Calculated properties

| crystal | symmetry | system | functional | electron work function [eV] |
|---|---|---|---|---|
| Y2Co3Ru | R-3m | (11-23) surface | r2SCAN | 3.42 |
| (118) Mn2La3N6 surface | I4/mmm, tetragonal | - | r2SCAN | 2.64 |
| (001) NdC2O6 surface | C2/c, monoclinic | - | r2SCAN | 7.64 |
| (221) Ir3Fe surface | Pm-3m, cubic | - | r2SCAN | 4.99 |
| Co3Ni4Pd | R-3m | (11-20) surface | r2SCAN | 4.54 |
| (110) SnCu4Mg surface | F-43m, cubic | - | r2SCAN | 4.22 |
| (100) GaFe4S8 surface | F-43m, cubic | spin polarization neglected | PBEsol | 5.11 |
| (11-20) Ir3Mn surface | P6_3/mmc, hexagonal | - | r2SCAN | 4.83 |